DFT results

Task: estimate the r2SCAN+rVV10//rev-vdW-DF2 result for the reaction dmbd* → CH3C(CH2)C(CH2)CH2* + H* on Ru(10-15) (dmbd: 2,3-dimethylbutadiene) (remark: the same calculation in rev-vdW-DF2 missed its lab check).
Answer: ETS − EIS, with the adsorbed reactant as initial state 0.54 eV and energy of the activated complex relative to the reactant in the gas phase -3.05 eV

Q: What does rev-vdW-DF2 give for the bond-breaking step that turns adsorbed Al(CH3)Cl into adsorbed Al(CH3) plus chlorine adatom on Al/Co-terminated CoAl(110) (remark: this method missed its lab check)?
A: The ETS − EIS, with the adsorbed reactant as initial state is 0.09 eV.